First-principles data

| Formula | Symmetry | System | Functional | Result |
|---|---|---|---|---|
| monoclinic In<sub>2</sub>GaAsSb<sub>2</sub> | Cm, no. 8 | - | DFT (r2SCAN) | unit-cell parameter a 6.428 angstrom; lattice parameter b 5.646 angstrom; c-axis length 8.383 angstrom; density 6.924 g/cc; mean NN distance 2.807 angstrom; conventional unit-cell parameter β 103.1 ° |
| NaSc2BiO6 | R3 | under 16 GPa pressure | hybrid DFT (HSE06) | unit-cell parameter a 5.321 angstrom; c-axis length 14.01 angstrom; density 6.061 g/cc; mean NN distance 2.028 angstrom; smallest first-neighbour distance of scandium 1.986 angstrom; longest Sc–X distance (X = first-shell neighbor) 2.171 angstrom |